DFT-LDA predicts that Ni3AuInBi (P-6m2) has a formation energy of 0.25 eV atom⁻¹.
WC predicts that Mg2CuAlTe4 (I-42m) (remark: doubtful: it includes the strain energy of another functional's geometry) has a formation energy of -0.53 eV atom⁻¹.
DFT-LDA gives ordered Mg$_{0.5}$Hg$_{0.5}$SnP$_{2}$ (I$\bar{4}$) (remark: doubtful: it includes the strain energy of another functional's geometry) a formation energy of -0.15 eV atom⁻¹.
SevenNet-l3i5 (machine-learned potential) predicts that Ga$_{2}$Tl$_{3}$Na$_{3}$N$_{6}$ (P$\bar{6}$) has a formation energy of 0.37 eV atom⁻¹.
r2SCAN meta-GGA gives CuNiBa$_{2}$As$_{2}$ (P$\bar{6}$m2) a formation energy of -0.86 eV atom⁻¹.
PET-MAD-S 1.6 (machine-learned potential) predicts that AsS$_{2}$ (P2$_{1}$) (remark: doubtful: it includes the strain energy of another functional's geometry) has a formation energy of -0.12 eV atom⁻¹.
DFT (PBEsol) gives Sc$_{5}$GaInSb$_{7}$ (R3m) a formation energy of -0.28 eV atom⁻¹.
PET-OMat-S (machine-learned potential) gives ordered CdS$_{0.2}$Se$_{0.8}$ (I4/m) a formation energy of -0.48 eV atom⁻¹.